First-principles data

Calculations on rock-salt HfC (Fm-3m, no. 225) (uniaxially strained by +1% along [001]) with AM05 yield a volume of 12.3 Å³ per atom.

With DFT (PBEsol), we obtain for tetragonal NbW7 (P-4m2, no. 115) (uniaxially strained by +1.6% along [100]) (remark: doubtful) a density of states within about 0.2 eV of the Fermi level of 0.450 states/eV per atom.

Calculations on trigonal Pb5SiC2 (P3m1, no. 156) (biaxial ε∥ = +1.5%, (0001) plane) with SevenNet-0 (machine-learned potential) yield a volume of 24.7 Å³ per atom.

With PET-OMat-S (machine-learned potential), we obtain for monoclinic Nb3TaP4 (C2, no. 5) (biaxial ε∥ = +3%, (001) plane) (remark: without LO-TO splitting) a highest zone-center phonon frequency of 376 cm⁻¹.

With DFT (PBE), we obtain for monoclinic Co2PtPdO4 (C2/m, no. 12) (uniaxially strained by +1% along [001]) (remark: doubtful) an energy relative to the unstrained cell of 0.780 meV/atom.

With DFT (PBE), we obtain for rhombohedral AgBiSe2 (R-3m) a formation energy of -0.26 eV per atom. Measurements on AgBiSe2 (P-3m1) find a formation enthalpy of -94.1 kJ/mol (298 K, EMF).

Calculations on hexagonal MoHfN2 (P-6m2, no. 187) (at p = 12 GPa) with MACE-MPA-0 (machine-learned potential) yield a volume of 10.6 Å³ per atom.

With HSE06@PBE, we obtain for rhombohedral NaClF2 (R-3m, no. 166) a computed band gap of 4.80 eV.

With AM05, we obtain for rock-salt SnTe (Fm-3m) a bulk modulus of 45 GPa. Experiment gives it a bulk modulus of 43.5 GPa (cubic, 300 K).

With HSE06@PBE, we obtain for trigonal GeBi2Sb2Te7 (P-3m1, no. 164) (remark: doubtful: the step to a band edge, which was taken from another method's bands, may not hold here) a computed band gap of 0.45 eV.

Calculations on rhombohedral CoPdSi4 (R-3m, no. 166) with DFT-LDA yield a density of states within about 0.2 eV of the Fermi level of 0.173 states/eV per atom.

With PET-OMat-S (machine-learned potential), we obtain for tetragonal InNa3 (I4/mmm, no. 139) (at p = 6 GPa) a volume of 22.9 Å³ per atom.